## tetragonal K2Mg2AsBi (P4mm), Cu atom occupying a Mg lattice site, 1 in 8
r2SCAN+rVV10 results
remark: doubtful
net spin moment of the cell: 0.331 μB
largest spin moment on one atom: 0.036 μB

## tetragonal Sn2TiO4 (P42/mbc), Br atom occupying an O lattice site (next to 1 Sn and 2 Ti), 1 in 16
PBEsol results
remark: doubtful: the cell isn't fully relaxed
net spin moment of the cell: 1 μB
largest spin moment on one atom: 0.289 μB

## trigonal InAl5Sb6 (P3m1), Ge atom occupying an In lattice site, 1 in 4
LDA results
remark: doubtful
net spin moment of the cell: 0.383 μB
largest spin moment on one atom: 0.075 μB

## KCdCO3F (P-6c2), N substituting for O, 1 in 18
r²SCAN results
net spin moment of the cell: 1 μB
largest spin moment on one atom: 0.404 μB

## AgH2SO5 (P-1), neutral H vacancy (site 1 of 2), 36-atom cell
r2SCAN+D3(BJ)-ATM results
net spin moment of the cell: 1 μB
largest spin moment on one atom: 0.503 μB

## cubic Zr3TiO8 (P-43m), N atom occupying an O lattice site (4-fold site), 3.12% N
r²SCAN results
net spin moment of the cell: 1 μB
largest spin moment on one atom: 0.492 μB

## rhombohedral Y3NO3 (R-3m), neutral missing Y atom (next to 2 N and 4 O), 28-atom cell
r²SCAN results
remark: doubtful: the moment doesn't fit the electron count, so bands are partly filled on this k-mesh
net spin moment of the cell: 2.472 μB
largest spin moment on one atom: 0.722 μB

## AgZnPO4 (I-4), Si substituting for P, 1 in 5
r²SCAN results
net spin moment of the cell: 1 μB
largest spin moment on one atom: 0.129 μB

## trigonal CaMnF6 (P312), neutral missing F atom, 24-atom cell
PBEsol results
net spin moment of the cell: 10 μB
largest spin moment on one atom: 3.219 μB

## Ge3N4 (I41/amd), Mo substituting for Ge (6-fold site), 1 in 12
r2SCAN+rVV10 results
net spin moment of the cell: 2 μB
largest spin moment on one atom: 1.231 μB

## monoclinic Mg2BrI3 (Pm), neutral missing I atom (site 3 of 3), 24-atom cell
rVV10 results
net spin moment of the cell: 1 μB
largest spin moment on one atom: 0.091 μB

## SrI4 (P-1), neutral I vacancy (next to 1 I and 3 Sr), 30-atom cell
PBEsol results
net spin moment of the cell: 1 μB
largest spin moment on one atom: 0.399 μB

## calcite-type FeBO3, Co atom occupying a Fe lattice site, 1 in 8
PBEsol results
net spin moment of the cell: 4.998 μB
largest spin moment on one atom: 3.836 μB

## monoclinic Ag2B2S3Se (C2), As atom occupying a S lattice site (site 2 of 2), 1 in 12
PBEsol results
remark: doubtful: the moment doesn't fit the electron count, so bands are partly filled on this k-mesh
net spin moment of the cell: 0.848 μB
largest spin moment on one atom: 0.197 μB

## trigonal CsHgAlF6 (P312), neutral H interstitial defect, 27-atom cell
PBEsol results
net spin moment of the cell: 1 μB
largest spin moment on one atom: 0.301 μB

## rhombohedral InCrO2 (R-3m), Co atom occupying a Cr lattice site, 1 in 7
r2SCAN+rVV10 results
remark: doubtful: the moment doesn't fit the electron count, so bands are partly filled on this k-mesh
net spin moment of the cell: 21.53 μB
largest spin moment on one atom: 2.962 μB

## alpha-cristobalite GeO2 (P41212), Li substituting for Ge, 1 in 8
SCAN results
net spin moment of the cell: 1 μB
largest spin moment on one atom: 0.387 μB

## orthorhombic Cs2MnSe2 (Ibam), neutral F interstitial defect, 30-atom cell
r²SCAN results
remark: not the ground state
net spin moment of the cell: 29 μB
largest spin moment on one atom: 4.448 μB

## tetragonal YMnPt6 (P4/mmm), Cu atom occupying a Pt lattice site (next to 4 Mn and 8 Pt), 1 in 24
HSE06 results
remark: doubtful
net spin moment of the cell: 22.48 μB

## orthorhombic AgRhGeS4 (Imma), As atom occupying a S lattice site (next to 1 Ag, 1 Ge and 2 Rh), 1 in 16
r²SCAN results
remark: doubtful: the moment doesn't fit the electron count, so bands are partly filled on this k-mesh
net spin moment of the cell: 0.554 μB
largest spin moment on one atom: 0.098 μB

## In2S2Se, Sb substituting for Se in a sheet, 25% Sb
PBEsol results
remark: doubtful
net spin moment of the cell: 0.333 μB
largest spin moment on one atom: 0.097 μB

## triclinic FePO4 (P-1), neutral missing Fe atom, 36-atom cell
r2SCAN+rVV10 results
remark: doubtful: the run may have ended in a false, metastable or unconverged electronic or spin state
net spin moment of the cell: 4 μB

## rhombohedral CaAl2B2O7 (R32), Cd atom occupying an Al lattice site, 1 in 8
r²SCAN results
net spin moment of the cell: 1 μB
largest spin moment on one atom: 0.506 μB

## anatase TiO2, Mg atom occupying a Ti lattice site, 1 in 10
PBEsol results
net spin moment of the cell: 1.997 μB
largest spin moment on one atom: 0.171 μB

## w-InN, Cr atom occupying an In lattice site, 1 in 24
r2SCAN+rVV10 results
remark: doubtful: the moment doesn't fit the electron count, so bands are partly filled on this k-mesh
net spin moment of the cell: 2 μB
largest spin moment on one atom: 1.778 μB

## orthorhombic Hf2WIrO8 (Cmmm), neutral B interstitial defect, 24-atom cell
r²SCAN results
remark: doubtful
net spin moment of the cell: 1 μB
largest spin moment on one atom: 0.224 μB

## monoclinic CsK3Cu2P2 (Pm), neutral missing Cs atom, 32-atom cell
r2SCAN+D4 results
net spin moment of the cell: 1 μB
largest spin moment on one atom: 0.050 μB

## nevskite (BiSe) (P-3m1), Cd substituting for Bi (site 2 of 3), 1 in 18
r2SCAN+D4 results
remark: doubtful
net spin moment of the cell: 0.342 μB
largest spin moment on one atom: 0.033 μB

## orthorhombic Al4PAsSb2 (Amm2), Se atom occupying a P lattice site, 1 in 4
AM05 results
remark: doubtful
net spin moment of the cell: 0.103 μB
largest spin moment on one atom: 0.009 μB

## trigonal Ba5Co5O14 (P-3m1), S atom occupying an O lattice site (site 1 of 3), 1 in 14
mBEEF results
net spin moment of the cell: 11 μB
largest spin moment on one atom: 2.939 μB

## orthorhombic Ga3Al2N5 (Imm2), Pb atom occupying a Ga lattice site (site 1 of 2), 1 in 15
r²SCAN results
net spin moment of the cell: 1 μB
largest spin moment on one atom: 0.191 μB

## beta-SeO2, Fe atom occupying a Se lattice site (site 1 of 2), 6.25% Fe
r²SCAN results
net spin moment of the cell: 4 μB
largest spin moment on one atom: 2.940 μB